First-principles data

Within PBEsol, KY₂BiO₆ [No. 146] (at 8 GPa) is found to have a volume of 14.3 Å³ per atom.

Th₂NBiO [No. 156] was studied in SevenNet-0 (machine-learned potential), where its bulk modulus equals 107 GPa.

Within rVV10, W₃SSe₅ [No. 156] is found to have a volume of 20.9 Å³ per atom.

Within r2SCAN, BaMgPd₂Zn₂ [No. 164] (+1% (112̄0) biaxial strain) is found to have a strain normal to the (11-20) plane of -1.017 %.

Within EAM (force field), CoFe2Cu2 [P2/m] is found to have an elastic Debye temperature of 326.3 K.

ScGa2AlN4 [I-4] was studied in PET-MAD-S 1.6+D3(BJ) (machine-learned potential), where its elastic constant C44 equals 126.7 GPa, its Poisson's ratio (Hill average) equals 0.296, its longitudinal speed of sound in a polycrystal equals 7.938 km/s, its transverse speed of sound in a polycrystal equals 4.270 km/s and its elastic Debye temperature equals 624.4 K.

Within HSE06, V₃Ni₂ [No. 139] (+1% [001] uniaxial strain) is found to have a volume of 11.9 Å³ per atom.

CdHg₂Zn₂Se₅ [No. 160] (+1.2% (0001) biaxial strain) was studied in r2SCAN (remark: without LO-TO splitting), where its highest zone-center phonon frequency equals 221 cm⁻¹.